Simulation summary

We ran transition-state theory on optB88-vdW//r2SCAN+rVV10 on the reaction O-H* + HfCp2Cl2 → O-Hf(C5H5)2Cl* + HCl (HfCp2Cl2 = dichlorobis(cyclopentadienyl)hafnium) at a full inhibitor layer of (dimethylamino)trimethylsilane (bound by SiMe3(NMe2) + H* → SiC3H9* + C2H7N; 2.5 per nm²) on amorphous HfO2 with 6.7 OH per nm² (1.19 nm² cell, gas at 10 Pa) (remark: not checked against measurements; one patch of a glass that a learned potential made; with estimated vibrations) and found that its log10(net TOF / s⁻¹) at 150 °C, without competing reactions is -14.4, its log10(net TOF / s⁻¹) at 250 °C, without competing reactions is -11.4 and its log10(net TOF / s⁻¹) at 350 °C, without competing reactions is -9.4.

When N₂ on wurtzite-type ZnO(10-10) bearing 3.0 singly coordinated OH, 3.0 bridging OH and 3.0 molecular H₂O per nm² (not dissociated, surface concentration 0.75E14 cm-2) is calculated with r2SCAN+rVV10, the net charge of the adsorbed species by Bader partitioning is -0.01 e and the adsorption-induced vacuum level shift is -0.01 eV.

When the gas-phase dissociative ionization e⁻ + SiMe2(OtBu) → SiMe(OtBu)⁺ + CH3 + 2 e⁻ is calculated with ωB97M-V//ωB97X-D3(BJ) (remark: not checked against measurements), the 0 K thermochemical limit for the reaction is 9.69 eV.

We ran r2SCAN + SOC + Boltzmann transport with a constant mean free path on tetragonal YCoIn₅ (P4/mmm, no. 123) (r2SCAN-relaxed structure) (remark: the same calculation in r2SCAN missed its lab check) and found that its apparent charge-carrier density from the modulus of the mean Hall constant at 295 K is 5.27 ×10²² cm⁻³ and its 295 K Hall mobility per nm of MFP is 0.606 cm2/V·s.

When Clᵢ migration in tetragonal TiAl₃ (I4/mmm, no. 139) (parallel to the (001) plane, where diffusion is fastest, p(Cl₂) = 1 bar, dilute limit, compound formation neglected) is calculated with r2SCAN + harmonic transition-state theory (remark: not checked against measurements), the base-10 logarithm of the permeability in atoms per meter per second at 100 °C is -36.7, the base-10 logarithm of the permeability in atoms per meter per second at 400 °C is -12.5 and the base-10 logarithm of the permeability in atoms per meter per second at 800 °C is -1.3.

We ran HSE06 on Si dangling bond back-bonded to two Si and one O near the Al₂O₃/Si(001) interface (0.6 Å into the Si from interface 1, the upper (001) face of Si against Al2O3, total charge +1, reaction: Si-H + H on an anion → bare Si + H2) (remark: one path at one site in one model; this method missed its lab check) and found that its energy of the initial state with respect to a lone neutral dangling bond, a free H₂ molecule and a hole at the Si VBM is -1.56 eV and its transition-state energy ETS referenced to an isolated neutral DB, H₂(g) and a hole at the silicon valence band edge is -0.34 eV.

We ran r2SCAN+rVV10 on the clean Al(110) surface after uptake of 1.1 N atoms/nm² (surface area of 0.90 nm² per cell) and found that its pre-modification mean Bader charge of surface Al that becomes bonded to 1 added N is 0.00 e, its mean net atomic charge (Bader) after modification, surface Al with 1 added N neighbors is 0.69 e, its pre-modification average Al–Al back-bond distance (bonds that remain unbroken) at surface Al sites that bind 1 added N is 2.806 Å and its average length of the unbroken Al–Al back bonds after surface modification, for surface Al atoms with 1 added N attached is 2.850 Å.

When a C atom (in C7H20HfN3; bonded to 2 H, N and C; one of 2 alike) of the adsorbed product of the step O-Hf(NEtMe)3* + MeNH2 → O-Hf(NHMe)(NEtMe)2* + HNEtMe (earlier: Hf(NEtMe)4 binds at O-H and loses NEtMe as HNEtMe) on α-cristobalite SiO₂(101) surface with 4.9 single silanol groups per nm² (adsorbed at a surface density of 0.61 × 10¹⁴ per cm²) is calculated with HSE06 ΔSCF on r2SCAN+rVV10 geometries (remark: its lab check passed, but had no case like this; the product may have lower forms), the binding energy Eb of the carbon 1s level with respect to the vacuum level of the surface without adsorbates (calibrated to one measured line) is 290.67 eV.

We ran RPBE on r2SCAN geometries on interstitial N at the coherent twin boundary on (112) in cubic Ta (Im-3m, no. 229) (laterally displaced from the ideal structure) (remark: not checked against measurements; may be too low, as whole planes slid; may not be converged with the cell's size) and found that its ΔE_seg, most favourable site in the fault, negative values favouring segregation is -0.524 eV.

We ran harmonic transition-state theory on rev-vdW-DF2 on the HCN* → CH* + N* step on the Si-terminated IrSi(011) slab (axes b < a < c) (remark: this method missed its lab check on barriers; a much lower path may exist) and found that its log10(k1/s⁻¹), forward step, T = 200 °C is -11.3, its log10(k1/s⁻¹), forward step, T = 300 °C is -7.1, its log10(k1/s⁻¹), forward step, T = 400 °C is -4.1, its base-10 logarithm of the per-site reverse rate constant in s⁻¹ at 300 °C and unit coverages is 5.8 and its base-10 logarithm of the reactive sticking coefficient at 300 °C is -13.2.

We ran HSE06 on O vacancy with added S near the amorphous SiO₂/amorphous InGaZnO₄ interface (model 2) (d_int = 1.7 Å (in a-SiO₂, from interface #1)) (remark: one site in one model; includes a wider rearrangement of the stack; not checked against measurements) and found that its Eb(S) at constant q = +2 (vs. free S atom, Eb > 0 means bound) is 3.73 eV, its dissociation energy for release of a free S atom, EF = E_VBM of a-InGaZnO₄ is 3.73 eV and its Eb(S) at EF = midgap of a-InGaZnO₄ (vs. free S atom, Eb > 0 means bound) is 3.73 eV.

When the etch step (*Si)3Si• + CHF3(g) → (*Si)3SiF + CHF2(g) (the dangling bond taking F from CHF3) on H-terminated Si(111) (one H per surface Si atom) (simulation cell of 1.15 nm²) is calculated with r2SCAN+rVV10, the equilibrium length of the product's new Si-F bond is 1.62 Å.